Calculated properties

Cs2BrCl (space group Fm-3m) | WC (remark: doubtful: it includes the strain energy of another functional's geometry) | mixing enthalpy with respect to Pm-3m CsBr and Pm-3m CsCl 7.760 meV per atom